According to r²SCAN+U, Ca2PbWO6 in C2/c has a formation energy of -2.55 eV/atom.